First-principles data

Compound & Space group & Case & Theory & Remark & Result \\
\hline
V$_{2}$WTa & Fm-3m, no. 225 & - & vdW-DF & - & lowest optical phonon at the zone centre (negative if imaginary) 142.2 cm⁻¹ \\
MgTiO3 & P4mm & - & r2SCAN meta-GGA & doubtful & hole mass (harmonic mean over directions) 1.386 m_e \\
CrN & I4/mmm & - & r2SCAN meta-GGA & - & elastic Debye temperature 891.1 K \\
HfTiV2O8 & Cmm2 & - & PET-OMat-S (machine-learned potential) & without LO-TO splitting & top optical phonon 767 cm-1 \\
Sc3InN4 & Cmmm & - & DFT-LDA & - & hole mass (harmonic mean over directions) 0.421 m_e \\
PtAg$_{3}$CuAl$_{3}$ & P4mm, no. 99 & - & PET-OMat-S (machine-learned potential) & - & lowest optical phonon at the zone centre (negative if imaginary) 47.70 cm⁻¹ \\
HfSnS2Te2 & - & sheet, +3% uniaxial strain in its plane, at right angles to a shortest lattice vector & DFT (PBEsol) & doubtful & energy relative to the unstrained cell 4.992 meV/atom \\
HfTa$_{4}$NbC$_{6}$ & P3m1, no. 156 & +2.4% uniaxial strain along [11-20], other dimensions held & DFT (PBE) & - & density of states within about 0.4 eV of the Fermi level 0.306 states/eV per atom \\
NaYPd$_{10}$ & P6/mmm, no. 191 & - & DFT (PBE) & doubtful: it includes the strain energy of another functional's geometry & energy of formation -0.24 eV/atom \\
NiVBiO6 & Cc & - & HSE06 hybrid DFT & - & largest spin moment on one atom 0.993 μB \\
BaIn$_{2}$Al$_{2}$ & Imm2, no. 44 & - & DFT (PBEsol) & - & energy of formation -0.31 eV/atom \\
W2MoSi4Ge2 & C2 & -1.2% biaxial strain in the (001) plane & DFT (PBE) & - & lattice constant a 4.628 Å; lattice constant b 8.054 Å; lattice constant c 6.756 Å; density 9.513 g/cm³; mean distance to the nearest neighbour 2.595 Å; shortest distance from W to its first shell of neighbours 2.603 Å \\
Fe$_{2}$RuPd$_{2}$Ni$_{3}$ & Pmm2, no. 25 & - & DFT-LDA & - & density of states within about 0.2 eV of the Fermi level 1.228 states/eV per atom; spin polarisation near the Fermi level -4.92 %; largest spin moment on one atom 3.022 μB \\
KScZr2O6 & Amm2 & - & DFT (PBEsol) & - & density 4.322 g/cm³; mean distance to the nearest neighbour 2.085 Å; lattice constant a 8.196 Å; lattice constant b 5.684 Å; lattice constant c 5.979 Å; mean distance from the Zr site to its 6 nearest neighbours 2.090 Å \\
RuCoNi$_{2}$ & C2/m, no. 12 & - & SevenNet-l3i5 (machine-learned potential) & - & bulk modulus 252 GPa \\
MnAu & R-3m, no. 166 & - & DFT (PBEsol) & not the ground state & net moment 1.97 μB/atom \\
ordered YRe$_{2}$Si$_{0.5}$Ge$_{0.5}$C & Amm2, no. 38 & - & DFT (PBEsol) & - & longest distance from Ge to its first shell of neighbours 2.516 Å \\
ordered Sn$_{0.75}$Ge$_{0.25}$O$_{2}$ & Pmmm, no. 47 & +1.5% shear strain between [001] and [010] & rigid-ion Morse (force field) & - & energy relative to the unstrained cell 0.553 meV/atom; shear stress 1.024 GPa \\
Zr$_{2}$AgIn & P4mm, no. 99 & - & PET-OMat-S (machine-learned potential) & without LO-TO splitting & top optical phonon 185 cm-1 \\
CrNbS$_{2}$Se$_{2}$ & P2/m, no. 10 & +1.2% uniaxial strain along [010] & rev-vdW-DF2 & - & longest distance from Se to its first shell of neighbours 2.602 Å; mean transverse strain -0.259 % \\
Cu$_{2}$NiIn & F-43m, no. 216 & - & WC & - & volume 13.3 Å³/atom \\
Cs$_{3}$HI$_{2}$ & P4/mmm, no. 123 & - & r²SCAN+D3(BJ) & doubtful: it includes the strain energy of another functional's geometry & energy of formation -1.30 eV/atom \\
C40 CrSi$_{2}$ & - & at 1.5 GPa & PET-OMAD-S (machine-learned potential) & - & lowest optical phonon at the zone centre (negative if imaginary) 193.2 cm⁻¹ \\
alpha-quartz BeF2 & P3121 & - & DFT-LDA & - & mean electron mass 0.61 m_e \\